- amorphous ternary oxide containing indium and zinc in a mole ratio of 2 to 1, O atom (bonded to 1 In and 2 Zn; 3.79 Å from the defect) at interstitial H (charge -1; as H on metal; nearest metals Zn at 1.6 Å, Zn at 1.7 Å, In at 2.9 Å, In at 3.3 Å and Zn at 3.6 Å): r²SCAN (remark: not checked against measurements; a learned potential made the glass; usually not the lowest form at this charge; includes a lasting rearrangement of the glass; without the cell's charged background, about 0.2 eV higher per unit of positive charge; with the core hole its sign may differ) O 1s binding energy shift in the initial-state approximation, relative to the O mean in the pristine film -0.24 eV, defect-induced initial-state shift in the O 1s binding energy of the same atom -0.09 eV
- amorphous ternary oxide containing gallium and zinc in a mole ratio of 2 to 1, O atom (bonded to 1 Ga and 2 Zn; 2.95 Å from the defect) at an O vacancy (charge +2; the missing O was bonded to 2 Ga and 2 Zn; nearest metals Ga at 2.2 Å, Zn at 2.4 Å, Ga at 2.4 Å, Zn at 2.7 Å and Zn at 2.8 Å): r²SCAN (remark: not checked against measurements; a learned potential made the glass; without the cell's charged background, about 0.2 eV higher per unit of positive charge; with the core hole its sign may differ) O 1s binding energy shift in the initial-state approximation, relative to the O mean in the pristine film 0.10 eV, defect-induced initial-state shift in the O 1s binding energy of the same atom 0.35 eV
- In-Ga-Zn oxide (amorphous, 4:1:1 metal atomic ratio), O atom (bonded to 2 In and 2 Ga; to 1 In and 2 Ga without the defect; 3.52 Å from the defect) at an O vacancy (charge 0; the missing O was bonded to 4 In; nearest metals In at 2.0 Å, In at 2.1 Å, In at 2.5 Å, In at 2.7 Å and Ga at 3.4 Å): r²SCAN (remark: not checked against measurements; a learned potential made the glass; with the core hole its sign may differ) O 1s binding energy shift in the initial-state approximation, relative to the O mean in the pristine film 0.46 eV, defect-induced initial-state shift in the O 1s binding energy of the same atom -0.09 eV
- amorphous In-Ga-Zn oxide (In:Ga:Zn = 10:1:1), O atom (bonded to 2 In, 1 Ga and 1 Zn; 3.13 Å from the defect) at an O vacancy holding two H (charge +2; as one H on metal and a hydroxyl; the missing O was bonded to 2 Ga and 1 Zn; nearest metals Ga at 1.8 Å, Zn at 1.9 Å, Ga at 2.8 Å, Ga at 3.2 Å and In at 3.5 Å): r²SCAN (remark: not checked against measurements; a learned potential made the glass; without the cell's charged background, about 0.2 eV higher per unit of positive charge; with the core hole its sign may differ) O 1s binding energy shift in the initial-state approximation, relative to the O mean in the pristine film -0.09 eV, defect-induced initial-state shift in the O 1s binding energy of the same atom -0.02 eV
- amorphous ternary oxide containing gallium and zinc in a mole ratio of 1 to 2, O atom (bonded to 1 Ga and 2 Zn; 3.49 Å from the defect) at an O vacancy holding two H (charge 0; as two H on metals; the missing O was bonded to 1 Ga and 3 Zn; nearest metals Ga at 1.8 Å, Zn at 2.1 Å, Zn at 2.2 Å, Zn at 3.1 Å and Zn at 3.2 Å): r²SCAN (remark: not checked against measurements; a learned potential made the glass; includes a lasting rearrangement of the glass; with the core hole its sign may differ) O 1s binding energy shift in the initial-state approximation, relative to the O mean in the pristine film -0.34 eV, defect-induced initial-state shift in the O 1s binding energy of the same atom -0.14 eV
- amorphous Ga-Zn oxide (Ga:Zn = 5:1), O atom (bonded to 1 Ga and 3 Zn; 3.79 Å from the defect) at an O vacancy with one H 3.9 Å away (charge -1; as H on metal; the missing O was bonded to 2 Ga and 2 Zn; the metals nearest to the vacant site are Ga at 1.4 Å, Ga at 1.7 Å, Ga at 2.1 Å, Ga at 3.0 Å and Ga at 3.6 Å): r²SCAN (remark: not checked against measurements; a learned potential made the glass; metals trap two of the electrons; without the cell's charged background, about 0.2 eV higher per unit of positive charge; with the core hole its sign may differ) O 1s binding energy shift in the initial-state approximation, relative to the O mean in the pristine film -0.74 eV, defect-induced initial-state shift in the O 1s binding energy of the same atom -0.28 eV
- amorphous In-Ga oxide (In:Ga = 2:1), O atom (bonded to 2 In and 1 Ga; 2.66 Å from the defect) at interstitial H (charge -1; as H on metal; nearest metals In at 1.9 Å, In at 1.9 Å, Ga at 2.6 Å, In at 3.2 Å and Ga at 3.3 Å): r²SCAN (remark: not checked against measurements; a learned potential made the glass; usually not the lowest form at this charge; includes a lasting rearrangement of the glass; without the cell's charged background, about 0.2 eV higher per unit of positive charge; with the core hole its sign may differ) O 1s binding energy shift in the initial-state approximation, relative to the O mean in the pristine film -0.47 eV, defect-induced initial-state shift in the O 1s binding energy of the same atom 0.31 eV
- In-Ga-Zn oxide (amorphous, 3:2:1 metal atomic ratio), O atom (bonded to 2 Ga and 1 Zn; 3.88 Å from the defect) at an O vacancy with one H 2.9 Å away (charge -1; as H on metal; the missing O was bonded to 1 In, 1 Ga and 2 Zn; the metals nearest to the vacant site are Ga at 1.7 Å, In at 1.9 Å, Zn at 2.2 Å, Zn at 2.3 Å and In at 3.6 Å): r²SCAN (remark: not checked against measurements; a learned potential made the glass; it may ionize in a larger cell; metals trap two of the electrons, and in HSE06 such forms are almost never as stable as charge +1; without the cell's charged background, about 0.2 eV higher per unit of positive charge; with the core hole its sign may differ) O 1s binding energy shift in the initial-state approximation, relative to the O mean in the pristine film -0.52 eV, defect-induced initial-state shift in the O 1s binding energy of the same atom 0.01 eV
- amorphous ternary oxide containing indium and gallium in a mole ratio of 1 to 5, O atom (bonded to 3 Ga; 3.96 Å from the defect) at interstitial H (charge -1; as a hydroxyl; nearest metals Ga at 2.3 Å, Ga at 2.5 Å, Ga at 2.6 Å, Ga at 2.7 Å and Ga at 2.7 Å): r²SCAN (remark: not checked against measurements; a learned potential made the glass; metals trap two of the electrons, and in HSE06 such forms are almost never as stable as charge +1; includes a lasting rearrangement of the glass; without the cell's charged background, about 0.2 eV higher per unit of positive charge; with the core hole its sign may differ) O 1s binding energy shift in the initial-state approximation, relative to the O mean in the pristine film -0.63 eV, defect-induced initial-state shift in the O 1s binding energy of the same atom -0.67 eV
- In-Ga-Zn oxide (amorphous, 2:1:3 metal atomic ratio), O atom (bonded to 2 In, 1 Ga and 1 Zn; 3.74 Å from the defect) at interstitial H (charge -1; as H on metal; nearest metals In at 1.9 Å, In at 2.0 Å, In at 3.0 Å, Zn at 3.5 Å and Zn at 3.6 Å): r²SCAN (remark: not checked against measurements; a learned potential made the glass; usually not the lowest form at this charge; includes a lasting rearrangement of the glass; without the cell's charged background, about 0.2 eV higher per unit of positive charge; with the core hole its sign may differ) O 1s binding energy shift in the initial-state approximation, relative to the O mean in the pristine film 0.05 eV, defect-induced initial-state shift in the O 1s binding energy of the same atom 0.06 eV
- In-Ga-Zn oxide (amorphous, 1:1:4 metal atomic ratio), O atom (bonded to 1 Ga and 2 Zn; 2.89 Å from the defect) (the lower in shift of 2 such) at interstitial H (charge -1; as H on metal; nearest metals Zn at 1.6 Å, Ga at 2.2 Å, Ga at 2.6 Å, Ga at 3.0 Å and Zn at 3.1 Å): r²SCAN (remark: not checked against measurements; a learned potential made the glass; usually not the lowest form at this charge; includes a lasting rearrangement of the glass; without the cell's charged background, about 0.2 eV higher per unit of positive charge; with the core hole its sign may differ) O 1s binding energy shift in the initial-state approximation, relative to the O mean in the pristine film -0.69 eV, defect-induced initial-state shift in the O 1s binding energy of the same atom -0.20 eV
- amorphous ternary oxide containing indium and gallium in a mole ratio of 1 to 2, O atom (bonded to 3 In and 1 Ga; 3.10 Å from the defect) at an O vacancy (charge 0; the missing O was bonded to 2 In and 2 Ga; nearest metals In at 1.8 Å, Ga at 2.1 Å, Ga at 2.1 Å, In at 2.6 Å and Ga at 3.3 Å): r²SCAN (remark: not checked against measurements; a learned potential made the glass; with the core hole its sign may differ) O 1s binding energy shift in the initial-state approximation, relative to the O mean in the pristine film -0.26 eV, defect-induced initial-state shift in the O 1s binding energy of the same atom -0.18 eV